Compound & Space group & Theory & Average of the 3 shortest interatomic distances from the I site [Å] \\
\hline
MnGeI$_{4}$ & C2/m & r2SCAN+rVV10 & 2.948 \\